Computed values

Formula, Space group, System, Functional, Remark, Defect formation enthalpy ΔHf [eV]
Au4LaRbO8, "I-4, no. 82", "Au_i^{0} defect, 28-atom supercell, referenced to the pure elements", PBE+D3, doubtful: it includes the strain energy of another functional's geometry, 4.5
PtHfS2Se2, "Pm, no. 6", "S_Pt^{0} defect, 24-atom supercell, referenced to the pure elements", LDA, doubtful: it includes the strain energy of another functional's geometry, 1.8
silica, "C2, no. 5", "Vac_Si^{0} defect (site 1 of 3), 24-atom host supercell, O-rich regime", rSCAN, doubtful: it includes the strain energy of another functional's geometry, 6.1
CrZrHfN3, "P3m1, no. 156", "Vac_N^{0} defect (next to 3 Cr and 3 Hf), 36-atom supercell, referenced to the pure elements", r²SCAN, doubtful: it includes the strain energy of another functional's geometry, 2.9
ZnSiAsSb, "R3m, no. 160", "Si_As^{0} defect, 28-atom supercell, referenced to the pure elements", optB88-vdW, doubtful: it includes the strain energy of another functional's geometry, 1.2
MoWS2Se2, "P3m1, no. 156", "Se_W^{0} defect (next to 6 S), 36-atom supercell, referenced to the pure elements", GGA-PBE, doubtful: it includes the strain energy of another functional's geometry, 5.9
InAs, P3m1, "neutral In vacancy, 36-atom cell, As-rich", LDA, doubtful: it includes the strain energy of another functional's geometry, 3.2
chromium(III) fluoride, "R-3c, no. 167", "Cr_i^{0} defect, 32-atom host supercell, F-rich regime", r²SCAN, doubtful, 15.3
AlGa2As3, "Pm, no. 6", "Ga_Al^{0} defect (site 2 of 2), 24-atom supercell, referenced to the pure elements", PET-OMAD-S+D3(BJ) (machine-learned potential), -, 0.2
ordered Si0.125Ge0.875, "P3m1, no. 156", "Ge_Si^{0} defect, 72-atom host supercell, Si-rich regime", LDA, doubtful: it includes the strain energy of another functional's geometry, -0.1
Ga3AlO6, R3, "neutral Al vacancy, 40-atom cell, from the pure elements", GGA-PBE, doubtful: it includes the strain energy of another functional's geometry, 12.2
ZnCuS2, "P-4m2, no. 115", "Vac_Zn^{0} defect, 32-atom supercell, referenced to the pure elements", r²SCAN, -, 3.6
AlGaInP3, "P3m1, no. 156", "Vac_Ga^{0} defect (site 1 of 2), 36-atom supercell, referenced to the pure elements", GGA-PBE, -, 4.3
C15b Laves phase SnCu4Mg, -, "Vac_Cu^{0} defect, 24-atom supercell, referenced to the pure elements", revTPSS, doubtful: it includes the strain energy of another functional's geometry, 1.4
ordered Ni3Ge0.5Si0.5, "P4/mmm, no. 123", "Vac_Ni^{0} defect (next to 8 Ni and 4 Si), 32-atom supercell, referenced to the pure elements", GGA-PBEsol, -, 1.7
Sb3GaSe4Te2, -, "neutral Te-on-Sb antisite (next to 6 Se) in a sheet, 20-atom cell, from the pure elements", SevenNet-l3i5 (machine-learned potential), -, 0.7
Al5Co, "P2/m, no. 10", "Al_Co^{0} defect, 36-atom host supercell, Al-rich regime", PET-OMat-S (machine-learned potential), -, 0.2
InTi4C2Sb, "P-6m2, no. 187", "Ti_Sb^{0} defect, 32-atom supercell, referenced to the pure elements", optB88-vdW, doubtful: it includes the strain energy of another functional's geometry, 0.7
Pt3S2Se4, "C2/m, no. 12", "Pt_S^{0} defect, 27-atom supercell, referenced to the pure elements", GGA-PBEsol, -, 0.6
NbWTe4, -, "Nb_Te^{0} defect (next to 2 Nb and 1 W) in a sheet, 36-atom supercell, referenced to the pure elements", r²SCAN, -, 2.3
ordered Sn0.75Si0.25O2, "R-3, no. 148", "H_i^{0} defect, 24-atom supercell, referenced to the pure elements", GGA-PBEsol, -, 0.7
TiSiO4, F-43m, "neutral O vacancy, 24-atom cell, from the pure elements", LDA, doubtful: it includes the strain energy of another functional's geometry, 6.4
zincblende Si0.5Ge0.5, -, "F_i^{0} defect, 32-atom host supercell, Si-rich regime", SevenNet-l3i5 (machine-learned potential), -, -1.2
bismuth arsenide, "R3m, no. 160", "B_i^{0} defect, 32-atom host supercell, As-rich regime", r²SCAN, -, 2.9
Mo2AlW3N6, "Cm, no. 8", "Vac_Mo^{0} defect (site 2 of 2), 36-atom supercell, referenced to the pure elements", GGA-PBE, -, -0.1
GaAl3P3As, Pmm2, "neutral P vacancy (site 3 of 3), 32-atom cell, from the pure elements", LDA, doubtful: it includes the strain energy of another functional's geometry, 4.2
AlGaIn2N4, "P3m1, no. 156", "Al_Ga^{0} defect, 32-atom supercell, referenced to the pure elements", GGA-PBE, -, -1.7
Sn2Ge3Si7, "P3m1, no. 156", "Ge_Si^{0} defect (site 7 of 7), 36-atom supercell, referenced to the pure elements", r²SCAN, -, -0.1
ordered Ge0.5Si2.5N4, "I-4, no. 82", "Vac_N^{0} defect (next to 1 Ge and 2 Si), 28-atom supercell, referenced to the pure elements", LDA, doubtful: it includes the strain energy of another functional's geometry, 5.0
GaTa2Sc2As, "F222, no. 22", "Ga_As^{0} defect, 36-atom supercell, referenced to the pure elements", GGA-PBE, -, 1.5
tungsten tetraboride, "Immm, no. 71", "Vac_W^{0} defect, +1.5% biaxial (001) strain, 40-atom supercell, W-rich conditions", PET-MAD-S 1.6 (machine-learned potential), -, 4.7
InScCS, "P3m1, no. 156", "Vac_C^{0} defect, 36-atom supercell, referenced to the pure elements", GGA-PBEsol, doubtful, -0.5